Computed values

| formula | case | method | remark | closest Co(ads)–Si(surf) contact [Å] | minimum Co-Co bond length between adsorbate and surface [Å] | closest N(ads)–Si(surf) contact [Å] | closest N(ads)–Co(surf) contact [Å] | maximum C-C bond length within the adsorbate [Å] | longest C–N bond in the adsorbed species [Å] |
|---|---|---|---|---|---|---|---|---|---|
| Co(iPr-amd)2 adsorbed on Co/Si-terminated CoSi(100) precovered with 10.2 H per nm² | 1.56 nm² cell, iPr-amd: N,N'-diisopropylacetamidinate | rev-vdW-DF2 | close to its periodic image, so may depend on the cell's size | 2.24 | 2.50 | 1.88 | 2.00 | 1.54 | 1.51 |